Simulation summary

r²SCAN on HSE06 geometries gives Al on Hf's site next to interstitial Cu in monoclinic HfO2 (P21/c) (charge -1, spin 1/2, about C1 symmetry, nucleus: O with 4 Hf at 2.13 to 2.28 Å, 3.04 Å from the atom with the most spin) (remark: this charge is never the stable one) an eQV_zz/h at the ¹⁷O nucleus of -0.38 MHz and an atomic spin population (Voronoi partitioning) of 0.064 electrons. r²SCAN on HSE06 geometries predicts that the Y_Al–Ca_Al complex in α-alumina (charge 0, spin 1/2, about C1 symmetry, nucleus: O with 4 Al at 1.85 to 1.99 Å, 2.54 Å from the atom with the most spin) has an eQV_zz/h at the ¹⁷O nucleus of 1.56 MHz and an atomic spin population (Voronoi partitioning) of 0.064 electrons.